First-principles data

DFT-r2SCAN gives Zr3TiC4 [R-3m] a B0 of 235 GPa.